Simulation summary

formula & symmetry & system & functional & remark & result \\
\hline
ZnCdSeTe & P-4m2 & 4 + 4 superlattice & PBE+D3(BJ) & doubtful: the cell isn't fully relaxed & theoretical E$_g$ 0.57 eV \\
ZrTiNbN$_3$ & P3m1 & - & r²SCAN & - & mean atomic volume 10.8 Å3/atom \\
WO3 & P4/nmm & - & PBEsol & doubtful & hole eff. mass (directional harmonic avg.) 1.641 m_0 \\
Zn$_2$Cd$_2$S$_2$TeSe & P$\bar{4}$2$_1$m & (2+2) SL & Stillinger-Weber (force field) & - & mean atomic volume 25.1 Å3/atom \\
FeNi$_2$ & P$\bar{6}$m2 & - & PET-OMat-S (machine-learned potential) & - & mean atomic volume 11.1 Å3/atom \\
Zr$_2$CN & P$\bar{6}$m2 & - & PBE & doubtful: it includes the strain energy of another functional's geometry & formation energy -1.33 eV atom⁻¹ \\
IrCu$_3$ & R$\bar{3}$m & - & r2SCAN+rVV10 & doubtful: it includes the strain energy of another functional's geometry & formation energy 0.08 eV atom⁻¹ \\
A15 Mo$_3$Pt & Pm$\bar{3}$n & - & SCAN & - & electronic density of states near the Fermi level (within about 0.4 eV) 1.011 states/eV per atom \\
Zr$_2$CS MAX phase & - & - & PBEsol & - & formation energy -1.52 eV atom⁻¹ \\
TiAlW$_4$ & Cmmm & (1+1) SL & EAM (force field) & - & Hill-averaged shear modulus G$_H$ 79.91 GPa; Hill-averaged Young's modulus 208.1 GPa \\
InAlAs2 & P3m1 & - & r²SCAN & - & length of lattice vector a 4.151 Å; c 6.848 Å; mass per unit volume 4.738 g/cm3; average nearest-neighbor distance 2.505 Å; mean bond length at the As site for 4-fold coordination 2.553 Å \\
Fe2Ni2Co & P4/m & 1 + 1 superlattice & MEAM (force field) & - & bulk modulus K 195 GPa \\
HfSe$_2$ & - & 2D form, 180°-twisted bilayer, Se-on-Hf stacking & PBE0@PBE & doubtful & VBM depth below vacuum 6.29 eV \\
AlInPBr & Pm & (2+2) SL & PBEsol & - & m$_e$* 0.34 m_0 \\
Zr$_2$SSe$_3$ & P3m1 & - & PBE+D3(BJ) & - & C$_{44}$ 14.36 GPa; Voigt-Reuss-Hill Poisson ratio ν$_{VRH}$ 0.211 \\
NbMoS$_4$ & P$\bar{6}$m2 & - & LDA & doubtful & electronic density of states near the Fermi level (within about 0.4 eV) 0.362 states/eV per atom \\
orthorhombic PdGe & - & - & PBEsol & - & formation energy -0.48 eV atom⁻¹ \\
SbAsSSeI$_2$ & P2$_1$ & (2+2) SL & mBJ & - & m$_e$* 0.37 m_0 \\
Bi$_2$SSe$_2$ & - & 2D form & HSE06+D3(BJ) & - & EA 4.86 eV \\
CMoNTa$_{2}$W & #6 & 1 + 1 superlattice & PET-MAD-S 1.6 (machine-learned potential) & - & formation energy -0.51 eV atom⁻¹ \\
Li$_2$TaNbN$_2$Cl$_2$ & P3m1 & (2+2) SL & PBEsol & - & electronic density of states near the Fermi level (within about 0.4 eV) 0.413 states/eV per atom \\
SnSeTe & - & sheet, two layers, turned 180°, Te over Se & LDA & - & electronic density of states near the Fermi level (within about 0.2 eV) 0.405 states/eV per atom \\
NaLiNb$_2$O$_6$ & R3 & - & PBE0@PBE & - & theoretical E$_g$ 5.78 eV \\
CdHgZn$_2$Se$_2$Te$_2$ & Pm & (1+1) SL & PET-OMat-S (machine-learned potential) & - & formation energy -0.46 eV atom⁻¹ \\